## gaseous SbH2(iPr), name: dihydrido(isopropyl)antimony
B2GP-PLYP-D3(BJ)//ωB97X-D3(BJ) results
remark: not checked against measurements; the ion is at best metastable
adiabatic electron affinity: -0.70 eV
vertical photodetachment energy of the anion: 0.45 eV

## reaction LaF2(g) + e⁻ → LaF⁺(g) + F⁻(g) + e⁻
ωB97M-V//ωB97X-D3(BJ) results
remark: not checked against measurements
thermochemical threshold at 0 K: 8.76 eV

## bond scission of adsorbed Al(CH3)2I that gives Al(CH3)I* and CH3* on the Al-terminated (110) surface of Al3Ta
harmonic transition-state theory on r²SCAN+rVV10//rev-vdW-DF2 results
remark: the same calculation in rev-vdW-DF2 missed its lab check on barriers; no saddle was found on the path
lg(k_fwd/s⁻¹) at 200 °C: 10.8
lg(k_fwd/s⁻¹) at 300 °C: 11.5
lg(k_fwd/s⁻¹) at 400 °C: 12.0
log10 of the site-normalized backward rate constant in s⁻¹ at unit coverages, 300 °C: 13.1
log10 γ at 300 °C, γ = reaction probability per gas-surface collision: 0.0

## CdSe (F-43m), extrinsic stacking fault on (111)
PBEsol on r²SCAN geometries results
remark: not checked against measurements
fault energy per unit area: 3.2 mJ/m²

## TiAl3 (I4/mmm), B migration by the interstitial mechanism
PBEsol on rescaled r²SCAN geometries results
remark: not checked against measurements
migration energy E_m within the (001) plane excluding ZPE: 1.32 eV
energy barrier to diffusion parallel to the (001) plane with zero-point vibrational energy from r2SCAN: 1.28 eV

## amorphous In-Ga-Zn oxide (In:Ga:Zn = 1:2:1), Ga atom (neighbours O at 1.87, 1.91 and 1.92 Å; nearest metal Zn at 2.99 Å; 1.64 Å from the defect) with the most spin in its sphere at an O vacancy (charge +1; the missing O was bonded to 2 Ga and 1 Zn; nearest metals Ga at 1.6 Å, Zn at 2.6 Å, Ga at 2.7 Å, Ga at 2.9 Å and Ga at 3.1 Å)
LAK on r²SCAN geometries results
remark: a learned potential made the glass; this form is never the stable one in HSE06
integrated s spin density within the atom's PAW sphere: 0.165 electrons
p-orbital spin population in the atom's PAW sphere: 0.115 electrons
n_d↑ − n_d↓ in the atom's PAW sphere: 0.004 electrons

## aqueous-phase HF attack on a GeH(GeH3)2–H cluster representing germanium with cleavage of the Ge–H bond, 2 additional explicit water molecules, 1 M etchant, direct pathway without adduct formation
PBE0-D3(BJ)/SMD//B3LYP-D4 results
remark: this method missed its lab check
relative Gibbs energy of the pre-reactive complex (25 °C, separated reactants as zero): 23.7 kJ/mol
free energy barrier measured from the isolated reactants at 25 °C for forming Ge–F and breaking Ge–H with H transfer: 147.2 kJ/mol
G_rel of the product complex (25 °C, reference: infinitely separated reactants): 27.9 kJ/mol

## orthorhombic WGe2 (Pnma, No. 62), DFT-r2SCAN optimised structure, b_0 < a_0 < c_0
r²SCAN with spin–orbit coupling + Boltzmann transport with a constant mean free path results
remark: not checked against measurements
transverse ordinary magnetoresistance Δρ/ρ_0 (three-axis mean, B × mean free path = 100 T·nm): 2.1 %
transverse ordinary magnetoresistance Δρ/ρ_0 (three-axis mean, B × mean free path = 1000 T·nm): 77 %
ordinary (orbital) longitudinal magnetoresistance averaged over three axes at a field–mean-free-path product of 100 T nm: 0.55 %
ordinary (orbital) longitudinal magnetoresistance averaged over three axes at a field–mean-free-path product of 1000 T nm: 11 %

## dissociative electron attachment to gas-phase GeH(OH) yielding H⁻ and Ge(OH)
B2GP-PLYP-D3(BJ)//ωB97X-D3(BJ) results
remark: not checked against measurements
thermochemical threshold at 0 K: 2.27 eV

## polar orthorhombic (Pca21) ZrO2 with Y on 6.25% of the cation sites and F on 3.12% of the anion sites, mechanically free, single Zr30Y2O62F2 SQS, monodomain, long axis as 1, polarization as 3, sign of P taken from the fluorite reference
GGA-PBEsol results
remark: not checked against measurements
piezoelectric charge coefficient (d33): -2.3 pm/V
piezoelectric charge coefficient (d31): -2.2 pm/V
piezoelectric charge coefficient (d32): -3.0 pm/V
piezoelectric charge coefficient (d15): -3.2 pm/V
piezoelectric charge coefficient (d24): 9.4 pm/V
effective piezoelectric coefficient d33,f of a clamped film along c: -4.08 pm/V

## cubic HfN (Fm-3m, No. 225), W solute, rich limits from the elemental reference phases or the onset of spontaneous vacancy formation, neglecting secondary compound phases
optB86b-vdW on r²SCAN geometries results
remark: the same calculation in r2SCAN missed its lab check
activation energy for Hf-vacancy-mediated diffusion at equilibrium under Hf-rich conditions, referenced to the most stable site: 5.80 eV
N-rich equilibrium activation enthalpy of diffusion via V_Hf, with its most stable site as the zero of energy: 4.14 eV

## reaction Mo((CH3)3CN)2(N(CH3)2)2* + H* → Mo((CH3)3CN)2(N(CH3)2)* + HN(CH3)2* on Si-terminated Mo3Si(110)
harmonic transition-state theory on rev-vdW-DF2 results
remark: this method missed its lab check on barriers; a lower path, on which other bonds change too, may exist
base-10 logarithm of the per-site forward rate constant in s⁻¹ at 200 °C and unit coverages: 3.0
base-10 logarithm of the per-site forward rate constant in s⁻¹ at 300 °C and unit coverages: 5.0
base-10 logarithm of the per-site forward rate constant in s⁻¹ at 400 °C and unit coverages: 6.4
log10 of the site-normalized backward rate constant in s⁻¹ at unit coverages, 300 °C: -4.1